Task: estimate the RPBE//rev-vdW-DF2 result for Si-terminated hexagonal MoSi2(10-11) with an adsorbed layer of NH2 (A = 1.07 nm²) (remark: not checked against measurements).
Answer: mean formation energy per adsorbate (0.9 per nm², against NH3(g) and H2(g)) -0.72 eV and mean formation energy per adsorbate (3.7 per nm², against NH3(g) and H2(g)) -0.48 eV

Task: estimate the optB88-vdW//rev-vdW-DF2 result for an adlayer of atomic P on Si-terminated CoSi2(111) (1.12 nm² cell) (remark: not checked against measurements).
Answer: mean formation energy per adsorbate (16.1 per nm², against PH3(g) and H2(g)) -0.41 eV

Q: What does rev-vdW-DF2 give for an adlayer of atomic C on Ru(0001) (1.02 nm² cell)?
A: The mean formation energy per adsorbate (1.0 per nm², against CH4(g) and H2(g)) is 1.10 eV, the mean formation energy per adsorbate (3.9 per nm², against CH4(g) and H2(g)) is 1.25 eV, the mean formation energy per adsorbate (5.9 per nm², against CH4(g) and H2(g)) is 1.46 eV, the mean formation energy per adsorbate (7.9 per nm², against CH4(g) and H2(g)) is 1.67 eV, the mean formation energy per adsorbate (9.8 per nm², against CH4(g) and H2(g)) is 1.91 eV and the mean formation energy per adsorbate (11.8 per nm², against CH4(g) and H2(g)) is 2.15 eV.

Task: estimate the r2SCAN+rVV10//rev-vdW-DF2 result for an adlayer of atomic Mo on Mo/N-terminated β-Mo2N(001) (A = 1.08 nm²) (remark: not checked against measurements; the surface itself rearranges; at best metastable in rev-vdW-DF2; lies above a mixture of thinner and denser layers in rev-vdW-DF2).
Answer: mean formation energy per adsorbate (9.3 per nm², against Mo(s)) 1.04 eV

Q: What does r2SCAN+rVV10//rev-vdW-DF2 give for an adlayer of CH3C on Mo(111) (1.2 nm² cell)?
A: The mean formation energy per adsorbate (8.3 per nm², against CH4(g) and H2(g)) is 1.53 eV.

Task: estimate the optB88-vdW//rev-vdW-DF2 result for an adlayer of hfac on Ir(111) (1.61 nm² cell, hfac: hexafluoroacetylacetonate) (remark: not checked against measurements).
Answer: mean formation energy per adsorbate (0.6 per nm², against H2O(g), CH4(g), HF(g) and H2(g)) 8.30 eV, mean formation energy per adsorbate (1.9 per nm², against H2O(g), CH4(g), HF(g) and H2(g)) 8.14 eV, mean formation energy per adsorbate (2.5 per nm², against H2O(g), CH4(g), HF(g) and H2(g)) 8.23 eV and mean formation energy per adsorbate (3.1 per nm², against H2O(g), CH4(g), HF(g) and H2(g)) 8.54 eV

Task: estimate the rev-vdW-DF2 result for C2H5 adlayer on the Al/Sc-terminated Al3Sc(111) surface (A = 1.16 nm²) (remark: not checked against measurements; at best metastable in rev-vdW-DF2; a forced packing, past saturation).
Answer: mean formation energy per adsorbate (12.1 per nm², against CH4(g) and H2(g)) 2.87 eV

Task: estimate the rev-vdW-DF2 result for SiH3 on Ni(111) (A = 0.85 nm²) (remark: not checked against measurements).
Answer: mean formation energy per adsorbate (1.2 per nm², against SiH4(g) and H2(g)) -1.68 eV, mean formation energy per adsorbate (2.4 per nm², against SiH4(g) and H2(g)) -1.67 eV, mean formation energy per adsorbate (3.5 per nm², against SiH4(g) and H2(g)) -1.61 eV and mean formation energy per adsorbate (4.7 per nm², against SiH4(g) and H2(g)) -1.47 eV

Task: estimate the RPBE//rev-vdW-DF2 result for an adlayer of atomic O on Si-terminated C49-TiSi2(021) (axes a < c < b) (1.36 nm² cell) (remark: not checked against measurements; the surface itself rearranges; may be far too high, as forms that rebuild the surface were set aside).
Answer: mean formation energy per adsorbate (14.7 per nm², against O2(g)) -3.22 eV and mean formation energy per adsorbate (16.9 per nm², against O2(g)) -3.20 eV

Task: estimate the rev-vdW-DF2 result for an adlayer of atomic I on Al-terminated θ-CuAl2(001) (1.46 nm² cell) (remark: not checked against measurements).
Answer: mean formation energy per adsorbate (0.7 per nm², against I2(g)) -1.72 eV, mean formation energy per adsorbate (1.4 per nm², against I2(g)) -1.74 eV, mean formation energy per adsorbate (2.7 per nm², against I2(g)) -1.74 eV, mean formation energy per adsorbate (4.1 per nm², against I2(g)) -1.73 eV, mean formation energy per adsorbate (4.8 per nm², against I2(g)) -1.71 eV and mean formation energy per adsorbate (5.5 per nm², against I2(g)) -1.69 eV

Task: estimate the optB88-vdW//rev-vdW-DF2 result for F adlayer on the Al-terminated Al3Ta(110) surface (A = 1.4 nm²) (remark: not checked against measurements; the surface itself rearranges).
Answer: mean formation energy per adsorbate (10.8 per nm², against F2(g)) -4.48 eV

Task: estimate the optB88-vdW//rev-vdW-DF2 result for I adlayer on the Si-terminated NbSi2(10-12) surface (A = 1.53 nm²) (remark: not checked against measurements).
Answer: mean formation energy per adsorbate (0.7 per nm², against I2(g)) -1.67 eV, mean formation energy per adsorbate (2.6 per nm², against I2(g)) -1.69 eV, mean formation energy per adsorbate (3.9 per nm², against I2(g)) -1.64 eV and mean formation energy per adsorbate (5.2 per nm², against I2(g)) -1.63 eV

Q: What does rev-vdW-DF2 give for Si-terminated Mo5Si3(110) with an adlayer of SiF (A = 1.01 nm²) (remark: not checked against measurements)?
A: The mean formation energy per adsorbate (1.0 per nm², against HF(g), SiH4(g) and H2(g)) is -1.66 eV, the mean formation energy per adsorbate (4.0 per nm², against HF(g), SiH4(g) and H2(g)) is -1.59 eV, the mean formation energy per adsorbate (8.0 per nm², against HF(g), SiH4(g) and H2(g)) is -1.50 eV, the mean formation energy per adsorbate (9.9 per nm², against HF(g), SiH4(g) and H2(g)) is -1.40 eV and the mean formation energy per adsorbate (11.9 per nm², against HF(g), SiH4(g) and H2(g)) is -1.22 eV.

Task: estimate the RPBE//rev-vdW-DF2 result for an adlayer of CH3O on Ni/Si-terminated NiSi(111) (1.16 nm² cell) (remark: not checked against measurements; the surface itself rearranges; may be far too high, as forms that rebuild the surface were set aside).
Answer: mean formation energy per adsorbate (11.2 per nm², against CH4(g), H2O(g) and H2(g)) 1.61 eV

Task: estimate the RPBE//rev-vdW-DF2 result for an adlayer of CH on Pt(111) (1.29 nm² cell) (remark: the surface itself rearranges).
Answer: mean formation energy per adsorbate (9.3 per nm², against CH4(g) and H2(g)) 1.64 eV, mean formation energy per adsorbate (11.7 per nm², against CH4(g) and H2(g)) 1.82 eV and mean formation energy per adsorbate (12.4 per nm², against CH4(g) and H2(g)) 1.90 eV

Q: What does r2SCAN+rVV10//rev-vdW-DF2 give for NH adlayer on the Al/Co-terminated CoAl(110) surface (A = 0.91 nm²) (remark: not checked against measurements; the surface itself rearranges; the energy of spin polarization is rev-vdW-DF2's; may be far too high, as forms that rebuild the surface were set aside; the slab's lower magnetic state isn't used)?
A: The mean formation energy per adsorbate (15.4 per nm², against NH3(g) and H2(g)) is 0.29 eV.